Computed values

gas-phase formation of WOClF$_{3}$ and TiCl$_{3}$F from WOF$_{4}$ and TiCl$_{4}$ via ligand exchange by ωB97M-V//ωB97X-D3(BJ) (remark: not checked against measurements) => ΔH$_{rxn}$ at 298 K 0.1 kJ mol⁻¹, reaction Gibbs free energy (T = 100 °C, p = 1 bar) -8.7 kJ mol⁻¹, reaction Gibbs free energy (T = 200 °C, p = 1 bar) -11.1 kJ mol⁻¹, reaction Gibbs free energy (T = 300 °C, p = 1 bar) -13.6 kJ mol⁻¹, reaction Gibbs free energy (T = 400 °C, p = 1 bar) -16.1 kJ mol⁻¹
cubic Al$_{3}$InP$_{4}$ in P-43m, manganese substituting for indium (Mn$_\text{In}$), ordered alloy by r2SCAN with HSE06 band edges (remark: this method missed its lab check on levels) => ZPL (e⁻ capture at q = 0) 1.64 eV, relaxation energy for electron capture in charge state 0 0.28 eV, ⟨ħω⟩ (e⁻ capture, initial q = 0) 38 meV, lower-bound Huang-Rhys factor for capture of an electron by the defect with charge 0 7.4, classical barrier for nonradiative electron capture in the 0 charge state 1.64 eV, emission FWHM at 300 K for electron capture in charge state 0 0.31 eV
the gas-phase reaction Sb(CF3)3 → Sb(CF3)2 + CF3 by a collision-limit estimate on ωB97M(2)//PBE0-D3(BJ) (remark: not checked against measurements) => upper-bound log10 k(p→∞) at 300 °C, with k in s⁻¹ -1.1, upper-bound log10 k(p→∞) at 400 °C, with k in s⁻¹ 2.1
interstitial O near the interface of amorphous HfO2 on amorphous In2O3, 1.4 Å into the amorphous In2O3 from interface 1, bonded to 2 In + 1 O at charge +2, bonded to 4 In at charge -2 by HSE06 (remark: one site in one model; a metastable level; the glass itself may hold the carrier; its depth differs with its charge; this method missed its lab check) => (+1/0) charge transition level above the a-In$_{2}$O$_{3}$ VBM 0.93 eV, separation between the amorphous In$_{2}$O$_{3}$ conduction-band edge and the +1/0 trap level, E$_{C}$ − E$_{t}$ 1.11 eV, (+1/0) charge transition level above the a-HfO$_{2}$ VBM 1.20 eV, separation between the amorphous HfO$_{2}$ conduction-band edge and the +1/0 trap level, E$_{C}$ − E$_{t}$ 4.35 eV
α-gallium mononitride, complex formed by beryllium substituting for gallium and manganese substituting for gallium (Be$_\text{Ga}$–Mn$_\text{Ga}$), charge -1, spin 2, about Cs symmetry, nucleus: Ga with 4 N at 1.95 to 1.96 Å, 3.18 Å from the atom with the most spin by HSE06 (remark: the isotropic part lacks core polarization) => Fermi contact term for ⁶⁹Ga 9.83 MHz, b(⁶⁹Ga) (axial hf term, A∥ = a + 2b) 0.72 MHz
dissociation of adsorbed TaI$_{5}$ into TaI$_{4}$* and I* on Si-terminated TaSi$_{2}$(10-12) bearing 6.5 CH$_{3}$ per nm², supercell area of 1.53 nm² by rev-vdW-DF2 (remark: this method missed its lab check on clean surfaces' barriers; the surface itself rearranges; any barrier to entering the layer is left out) => transition-state energy relative to the gas-phase reactant -0.64 eV
diffusion of C along the Σ9 (221)[1-10] symmetric tilt grain boundary of fcc Ir by PBEsol (remark: the same calculation in r2SCAN missed its lab check) => activation enthalpy of diffusion in the [1-10] direction, including any defect formation enthalpy 0.61 eV, activation enthalpy of diffusion in the [11-4] direction, including any defect formation enthalpy 2.45 eV, activation energy in the easiest direction minus the bulk value -1.13 eV, Q$_{gb}$,min − Q$_{bulk}$ + E$_{seg}$ -2.84 eV
In-Ga-Zn oxide (amorphous, 1:4:1 metal atomic ratio), Zn atom (bonded to 3 O and 1 H; to 4 O without the defect; 1.80 Å from the defect) at interstitial H (charge -1; as H on metal; nearest metals Ga at 1.6 Å, Zn at 1.8 Å, Ga at 2.8 Å, Ga at 2.9 Å and Ga at 3.0 Å) by r²SCAN (remark: such values missed their lab check; a learned potential made the glass; usually not the lowest form at this charge) => C_Q (e²qQ/h) of ⁶⁷Zn 23.3 MHz, quadrupolar asymmetry 0.85
SiF(NH$_{2}$)$_{3}$ + NH$_{3}$ → Si(NH$_{2}$)$_{4}$ + HF (gas-phase protonolysis) by ωB97X-D3(BJ) => reaction entropy ΔS$_{r}$ (298 K, 1 bar) -26.5 J/(mol K), ΔZPVE from reactants to products -2.1 kJ mol⁻¹
amorphous InGaZnO4, reaction Ga-O + HBr → Ga-Br + H-O of one molecule with one Ga-O bond, at one 1.91 Å bond picked for a low product, with the attacked Ga bonded to 5 O, and the leaving O to 3 Ga at angles of 125° and 131° to the bond by r2SCAN+rVV10 (remark: a learned potential made the glass; other bonds change too; the molecule falls apart with no barrier; includes a lasting rearrangement of the glass) => reaction-energy zero-point correction ΔZPE (free gas and pristine glass as reference) 0.16 eV
In-Ga-Zn oxide (amorphous, 2:1:2 metal atomic ratio), O atom (neighbours Zn at 2.00 Å (which has 4 O), Zn at 2.08 Å (6 O), In at 2.11 Å (5 O), In at 2.16 Å (5 O); 2.46 Å from the defect) at an O vacancy (charge +2; the missing O was bonded to 2 In and 1 Zn; nearest metals In at 2.3 Å, Zn at 2.6 Å, Zn at 2.8 Å, In at 2.9 Å and Zn at 3.2 Å) by r²SCAN (remark: such values missed their lab check; a learned potential made the glass) => nuclear quadrupole coupling constant C_Q of ¹⁷O 2.28 MHz, quadrupolar asymmetry 0.76
(Ga, Ta) co-doped CaTiO$_{3}$ perovskite (1 Ga and 1 Ta on Ti sites per 8 f.u.), lowest-energy configuration found, zero stress, space group P1, pseudocubic axes with a ≤ b ≤ c by LDA (remark: not checked against measurements; includes local shifts around the defects) => average a-axis polar displacement of titanium atoms 0.004 Å, average polar displacement of Ti along b 0.001 Å, average Ti polar off-centering along c 0.012 Å
single Pb atom on freestanding 1T-HfS$_{2}$ monolayer with two S vacancies at nearest sites on opposite faces, at its final position after adsorption by r2SCAN+rVV10 (remark: this method missed its lab check) => normal distance to the central plane of the 2D layer 2.62 Å
decomposition of Si$_{3}$H$_{8}$* to SiH$_{3}$SiHSiH$_{3}$* + H* over silicon-terminated NbSi$_{2}$(10-12) with preadsorbed bromine (6.5 atoms/nm²), supercell area of 1.53 nm² by harmonic transition-state theory on rev-vdW-DF2 (remark: this method missed its lab check on clean surfaces' barriers; the surface itself rearranges; the layer rearranges into a higher form than its reference, and a lower one may exist; an adsorbed state may be short-lived; the barrier may be far too high, as the top wasn't joined to the reactant; getting through the layer probably has a higher barrier; no saddle, as the path falls straight to the products) => base-10 logarithm of the per-site reverse rate constant in s⁻¹ at 300 °C and unit coverages 5.7
(01-12) facet of InF$_{3}$, ligand transfer F* + AlCl(CH3)2 → Cl* + AlF(CH3)2, which hands Cl to a top In atom (originally bonded to 6 F; already with 1 Cl in place of as many F), 1.17 nm² supercell by rev-vdW-DF2//r2SCAN+rVV10 (remark: not checked against measurements) => energy of the deepest well located, relative to the separated reactants -2.37 eV
wurtzite aluminium nitride, complex formed by titanium substituting for aluminum and yttrium substituting for aluminum (Ti$_\text{Al}$–Y$_\text{Al}$), lowest-energy configuration for each charge state by r²SCAN (remark: not checked against measurements) => relaxation volume in charge state -1 with the Fermi level at the valence band maximum 18.5 Å^3, trace of the relaxation volume tensor for q = -1, E$_{F}$ at the CBM 11.8 Å^3, change in formation energy per unit tensile biaxial strain in the (001) plane for charge state -1 with the Fermi level at the valence band maximum -649 meV/%, lowest slope of formation energy vs. tensile strain among defect orientations, uniaxial stress along [100], charge -1, Fermi level at the valence band maximum -234 meV/%, max. dE_f/dε over orientations (uniaxial stress ∥ [100], tensile ε > 0, q = -1, E$_{F}$ = E$_{VBM}$) -230 meV/%
reactant complex of the gas-phase oxidative addition Rh(MeCp) + SiHCl3 → RhH(SiCl3)(MeCp), triplet state by PBE0-D3(BJ)//ωB97X-D3(BJ) (remark: not checked against measurements) => 298 K enthalpy referenced to the isolated reactants -77.5 kJ mol⁻¹
the reaction Co(CO)* → Co* + CO* on Si-terminated CoSi2(111) by harmonic transition-state theory on r2SCAN+rVV10//rev-vdW-DF2 (remark: the same calculation in rev-vdW-DF2 missed its lab check on barriers; the barrier may be too low, as DFT didn't follow the whole path) => log10 of the rate constant of the forward reaction in s⁻¹ at 200 °C -1.9, log10 of the rate constant of the forward reaction in s⁻¹ at 300 °C 0.6, log10 of the rate constant of the forward reaction in s⁻¹ at 400 °C 2.4, base-10 logarithm of the per-site reverse rate constant in s⁻¹ at 300 °C and unit coverages 2.7
aqueous etching of the B–O linkage of the cluster BF$_{2}$-OSi(OH)$_{3}$, modelling borosilicate glass, by OH⁻ and N(CH$_{3}$)$_{4}$⁺, explicit solvation by 3 extra waters, 1 molar etchant in preassociated form, associative channel by ωB97M-V/C-PCM//B3LYP-D4 (remark: this method missed its lab check; the change with temperature is unreliable) => base-10 logarithm of the per-bond Eyring rate in s⁻¹ at 80 °C and a pre-associated etchant concentration of 1 mol L⁻¹ -5.7
A-type lanthanum sesquioxide, complex formed by hafnium substituting for lanthanum and yttrium substituting for lanthanum (Hf$_\text{La}$–Y$_\text{La}$), lowest-energy configuration for each charge state by HSE06 (remark: not checked against measurements) => lowest of the three principal elastic dipole components, charge +1, Fermi level pinned to the VBM (positive = lattice dilation) -12.6 eV, middle eigenvalue of the elastic dipole tensor, charge state +1, E$_{F}$ at the valence band maximum (positive for lattice expansion) -11.5 eV, highest principal component of the elastic dipole tensor, P$_{max}$ (charge state +1, Fermi level at the valence band maximum, positive for expansion of the host) -2.8 eV
surface reaction SiBr$_{2}$Cl$_{2}$_ads → SiBrCl$_{2}$_ads + Br_ads on tetragonal MoSi$_{2}$(110) terminated by both Mo and Si atoms by harmonic transition-state theory on optB88-vdW//rev-vdW-DF2 (remark: the same calculation in rev-vdW-DF2 missed its lab check on barriers; the saddle has no imaginary mode on a rigid slab; the barrier may be too low, as DFT didn't follow the whole path) => log10 of the rate constant of the forward reaction in s⁻¹ at 200 °C 9.5, log10 of the rate constant of the forward reaction in s⁻¹ at 300 °C 10.0, log10 of the rate constant of the forward reaction in s⁻¹ at 400 °C 10.4, base-10 logarithm of the per-site reverse rate constant in s⁻¹ at 300 °C and unit coverages 5.4, log₁₀ of the surface reaction probability per collision from the gas phase at 300 °C 0.0
third transition state in the aqueous cleavage of the Ge-O bond of GeF3-OSi(OH)3 (a cluster model of a silicate of Ge) by F⁻, 3 further explicit waters, etchant at 1 mol/L, associative path; at this point: 2 H transfers by ωB97M-V/SMD//B3LYP-D4 => WBI(Ge–O_leaving) 0.45, IAO partial charge of the central Ge 1.83 e, IAO charge on the leaving O -0.93 e
Ga vacancy decorated with H near the interface of an Al$_{2}$SiO$_{5}$ overlayer on GaN(0001), at a depth of 3.5 Å in GaN, measured from interface 1 between its Ga face (0001) and Al$_{2}$SiO$_{5}$ by HISS (remark: one site in one model; the defect moves or rebonds away from this site; includes a wider rearrangement of the stack; not checked against measurements) => H binding energy at fixed charge state q = +2 (free-atom reference, positive = bound) 3.98 eV, hydrogen binding energy referenced to the isolated atom (Fermi energy at the center of the GaN bandgap, positive if favorable) 4.22 eV
α-calcium difluoride, chlorine interstitial (Cl$_\text{i}$), in the energetically most favorable arrangement on its migration route by r²SCAN (remark: not checked against measurements) => relaxation volume in charge state +1 with the Fermi level at the valence band maximum 27.1 Å^3, trace of the relaxation volume tensor for q = +1, E$_{F}$ at the CBM 37.9 Å^3